Computed values

an estimate of the branch point (r2SCAN+rVV10) run on chalcopyrite CdSnP2 (I-42d) finished: branch-point energy E_BP above the valence-band edge = 0.28 eV